Crystal & Space group & Theory & Crystal density [g/cm^3] & Mean distance to the closest neighbouring atom [Å] & Unit cell dimension a [Å] & Lattice constant c [Å] & avg. NN distance at the Ti site (6 neighbors) [Å] \\
\hline
WTiS3Se & P3m1 & rev-vdW-DF2 & 5.944 & 2.443 & 3.315 & 11.94 & 2.408 \\